First-principles data

Task: estimate the GGA-PBEsol result for a (110)-oriented film of CeAl (about 9 Å thick).
Answer: a 5.212 Å, b-axis lattice constant 5.933 Å, mean nearest-neighbour distance 2.792 Å and vertical height h between the lowest and highest atoms 7.084 Å